First-principles data

Formula	Symmetry	Case	Functional	Remark	Result	observed
BiGaO3	Cm	-1% isotropic strain within the (001) plane	DFT (r2SCAN)	-	calculated direct band gap 3.305 eV	-
BeCd3S4	P-43m	-	HISS	-	calculated direct band gap 3.235 eV	-
SrZnOTe	P63mc	-0.75% isotropic strain within the (10-10) plane	LMBJ	-	calculated direct band gap 3.369 eV	-
C54 RuAl2	-	under 4 GPa	DFT (LDA)	doubtful: the gap is so narrow that the bands may be crossed or inverted	calculated direct band gap 1.248 eV	-
Pb3Zn3Te5Se	Cm	-	SCAN	-	calculated direct band gap 0.673 eV	-
rock-salt NaF	Fm-3m	-	PBEsol+D3	-	calculated direct band gap 6.273 eV	band gap = 11.5 eV (approximate)
Y3Ag4InSe8	C2/m	-	hybrid DFT (HSE06)	-	calculated direct band gap 1.363 eV	-
ordered Mg0.5Hg0.5Se0.75Te0.25	R3m	-	r2SCANh	-	calculated direct band gap 0.879 eV	-
Ag3AlGa2O6	C2/m	-1% uniaxial deformation along [001]	BLYP	-	calculated direct band gap 1.243 eV	-
CdHg2Be2O5	R3m	-	hybrid DFT (HSE06)	-	calculated direct band gap 0.989 eV	-
Ruddlesden-Popper strontium orthotitanate	I4/mmm	applied [100]–[001] shear of +4.5%	hybrid DFT (HSE06)	-	calculated direct band gap 3.616 eV	-
beta-beryllium oxide	-	+4.5% uniaxial deformation along [100]	DFT-PBEsol	-	calculated direct band gap 6.890 eV	unstrained BeO (P63mc): band gap = 10.6 eV
ordered WSe1.5Te0.5	P3m1	+3% isotropic strain within the (0001) plane	GW (G₀W₀@PBEsol)	-	calculated direct band gap 1.135 eV	-
ordered Hf0.75Ti0.25O2	P-43m	-	hybrid DFT (HSE06)	-	calculated direct band gap 5.219 eV	-
Ag2HgSnS3Se	Cm	-1% uniaxial deformation along [010]	hybrid DFT (HSE06)	-	calculated direct band gap 0.867 eV; energy relative to the unstrained structure 0.437 meV atom⁻¹; uniaxial tensile stress (negative in compression) -0.494 GPa	-
ordered InP0.5As0.25Sb0.25	P-4m2	-	hybrid DFT (HSE06)	-	calculated direct band gap 0.521 eV	-
MgS (magnesium sulfide)	R3m	-	hybrid DFT (HSE06)	-	calculated direct band gap 4.531 eV	-
GaAl2P3	P3m1	at 0.5 GPa	DFT (LDA)	-	calculated direct band gap 2.131 eV	-
Ag2CuSbSe4	I-4	-	hybrid DFT (HSE06)	-	calculated direct band gap 0.544 eV; m_h* (harmonic average over directions) 0.191 m₀	-
Li4HF3	Pm-3m	+0.75% shear strain between [110] and [001]	DD-r2SCANH	-	calculated direct band gap 11.49 eV	-
ordered HfSi0.5Ge0.5O4	C222	-	DFT (r2SCAN)	-	calculated direct band gap 4.169 eV	-
Ga3As2Sb	P31m	-	r2SCAN0	-	calculated direct band gap 1.343 eV	-
RaMgPH	P3m1	-1% isotropic strain within the (0001) plane	HSEsol	-	calculated direct band gap 3.027 eV; energy relative to the unstrained structure 1.972 meV atom⁻¹; mean in-plane stress (negative in compression) -1.246 GPa	-
ordered PbGeS1.5Se0.5	R-3m	with the lattice vectors of Pb2Sn2S3Se	hybrid DFT (HSE06)	-	calculated direct band gap 0.866 eV	-